r²SCAN gives orthorhombic Sc3RuSi3 (space group #62) a DOS at E_F of 0.44 per eV per atom.